We ran hybrid DFT (HSE06) on an As dangling bond (backed by one As, one Ga and one In) with O in place of the As near the interface of Al2O3 on As-terminated In0.5Ga0.5As(001) (0.9 Å into the In0.5Ga0.5As from interface 1, the upper As-terminated (001) face of In0.5Ga0.5As against Al2O3) (remark: one site in one model; one charge is only metastable; includes a wider rearrangement of the stack; this method missed its lab check) and found that its trap energy ET − EV for the -1/-2 transition, with respect to the In0.5Ga0.5As valence band is -0.09 eV.